DFT results

## K2PdS2(010) slab in Immm, S-terminated, with K2Pd beneath
r2SCAN results
surface energy σ: 0.60 J/m²

## YbAu2Si2(101) slab in I4/mmm, terminated by a half layer of Yb, with Au beneath
r2SCAN results
surface energy σ: 1.07 J/m²

## InCrO4F(001) slab in C2/m, O-terminated, with Cr beneath
r2SCAN results
surface energy σ: 0.52 J/m²

## Zr8ON2(100) slab in C2/m, terminated by a half layer of O, with Zr3N beneath
r2SCAN results
surface energy σ: 1.94 J/m²

## TiSe3(001) slab in P21/m, terminated by 2 Se, with Ti beneath
r²SCAN+rVV10 results
surface energy σ: 0.18 J/m²

## V6MnGa in Pm-3, (111) surface, ending in half a plane of Ga over 3 V
r2SCAN results
surface energy σ: 2.79 J/m²

## ZrIr in Cmcm, (001) surface, ending in ZrIr over ZrIr
r2SCAN results
surface energy σ: 2.16 J/m²

## Fe2MoAl(100) slab in Fm-3m, terminated by a half layer of Fe, with MoAl beneath
r2SCAN results
surface energy σ: 2.75 J/m²

## rock-salt CaSe in Fm-3m, (110) surface, ending in half a plane of CaSe over CaSe
r²SCAN+rVV10 results
surface energy σ: 0.84 J/m²

## LiBa2Cu3O6(001) slab in Fmmm, terminated by a half layer of Ba, with 2 O beneath
r2SCAN results
surface energy σ: 0.85 J/m²

## NiTi2O5 in Cmcm, (100) surface, ending in NiTi2O5 over NiTi2O5
r²SCAN+U results
surface energy σ: 0.94 J/m²

## NdCoGe3(100) slab in I4mm, NdCoGe3-terminated, with NdCoGe3 beneath
r2SCAN results
surface energy σ: 1.04 J/m²

## Ca3Si2As4(10-1) slab in P21/c, Si-terminated, with SiAs beneath
r2SCAN results
surface energy σ: 0.55 J/m²

## GaAlP2(11-20) slab in R3m, GaAlP2-terminated, with GaAlP2 beneath
r2SCAN results
surface energy σ: 0.98 J/m²

## Tl2Te3(100) slab in C2/c, terminated by a half layer of Te, with Tl beneath
r²SCAN+rVV10 results
surface energy σ: 0.37 J/m²

## In6Bi(10-10) slab in R-3, In-terminated, with In and In beneath
r2SCAN results
surface energy σ: 0.36 J/m²